Calculated properties

When Pb2MnTeO6 (#225) (constrained to the Ba2MnTeO6 lattice) is calculated with DFT (r2SCAN) (remark: without LO-TO splitting), the highest optical phonon frequency at Γ is 659 cm^-1.